We ran r²SCAN+rVV10 on a freestanding (100)-oriented Hf0.5Zr0.5O2 thin film 6 cation layers thick, cut from the ferroelectric orthorhombic Pca2_1 phase (P ∥ c, alternating Hf/Zr planes, 1 H2O(ads)/26 Å² on each face) (remark: not checked against measurements) and found that its ⟨M–O⟩ bond length of 2-coordinated O at the positive polar (P⁺) termination is 2.00 Å, its mean Bader charge qB of μ_2-O at the surface on the positive side of the polarization is -1.25 e, its ⟨M–O⟩ bond length of 3-coordinated O at the positive polar (P⁺) termination is 2.14 Å, its mean Bader charge qB of μ_3-O at the surface on the positive side of the polarization is -1.35 e, its average cation–OH bond length for 2-fold coordinated OH on the positive polar surface is 2.15 Å and its average QTAIM charge of OH with 2 cation neighbors at the surface with positive polarization charge is -0.68 e.